Calculations on a V adatom on Al(111) with r2SCAN+rVV10 yield a d(ad–Al), shortest, most stable site of 2.54 Å, a height above the topmost atom of the clean surface at the most stable adsorption site of 1.89 Å and a magnitude of the adatom's Hirshfeld magnetic moment (spin only) at the lowest-energy site of 3.43 μ_B.